First-principles data

Task: estimate the r2SCAN result for BaAg6Al4Ge2O12 in C2/m.
Answer: crystallographic density Dx 6.39 g cm⁻³, ΔE vs. competing phases 41 meV per atom, cohesive energy (E_coh) 5.08 eV per atom and density of states at the Fermi level 0.03 per eV per atom

Task: estimate the r²SCAN+rVV10 result for Sm2Hg2W3O12(SO4) in P1.
Answer: crystallographic density Dx 6.91 g cm⁻³

Task: estimate the r²SCAN+rVV10 result for tetragonal Mg3BeSe4 (magnesium beryllium selenide) in I-42m.
Answer: crystallographic density Dx 3.51 g cm⁻³, ΔE vs. competing phases 51 meV per atom and cohesive energy (E_coh) 3.81 eV per atom

Q: What does r²SCAN+rVV10 give for rhombohedral CdInPS in R3m?
A: The crystallographic density Dx is 4.76 g cm⁻³, the ΔE vs. competing phases is 12 meV per atom and the cohesive energy (E_coh) is 3.21 eV per atom.

Q: What does r²SCAN+rVV10 give for triclinic (C2H6)(CH4)(HCl)2(PCl2F) in P-1?
A: The crystallographic density Dx is 1.39 g cm⁻³, the ΔE vs. competing phases is 34 meV per atom and the cohesive energy (E_coh) is 3.42 eV per atom.

Q: What does r²SCAN+rVV10 give for rhombohedral Al2GeSiTe2 in R3m?
A: The crystallographic density Dx is 4.11 g cm⁻³, the ΔE vs. competing phases is 2 meV per atom and the cohesive energy (E_coh) is 3.87 eV per atom.

Q: What does r2SCAN give for orthorhombic LaRuB4 (lanthanum ruthenium boride) in Pbam?
A: The crystallographic density Dx is 7.03 g cm⁻³, the ΔE vs. competing phases is 95 meV per atom, the cohesive energy (E_coh) is 6.35 eV per atom and the density of states at the Fermi level is 0.12 per eV per atom.

Q: What does r2SCAN give for ZnGa3 in Cm?
A: The crystallographic density Dx is 6.15 g cm⁻³, the ΔE vs. competing phases is 36 meV per atom, the cohesive energy (E_coh) is 2.46 eV per atom and the density of states at the Fermi level is 0.28 per eV per atom.

Q: What does r2SCAN give for BiB3O6 in Pca21 (no spin)?
A: The crystallographic density Dx is 6.27 g cm⁻³ and the cohesive energy (E_coh) is 6.07 eV per atom.
As measured, BiB3O6 (C2) has a density of 4.9 g/cm³.

Q: What does r2SCAN give for trigonal CaAl4As4 (calcium aluminum arsenide) in P-3m1?
A: The crystallographic density Dx is 3.57 g cm⁻³, the ΔE vs. competing phases is 54 meV per atom and the cohesive energy (E_coh) is 3.80 eV per atom.

Q: What does r²SCAN+rVV10 give for monoclinic Bi2In4S9 (bismuth indium sulfide) in P2_1/m?
A: The crystallographic density Dx is 5.50 g cm⁻³, the ΔE vs. competing phases is 4 meV per atom and the cohesive energy (E_coh) is 3.56 eV per atom.

Q: What does HSEsol give for KNa11Al4F24 in R3?
A: The crystallographic density Dx is 2.95 g cm⁻³ and the ΔE vs. competing phases is 17 meV per atom.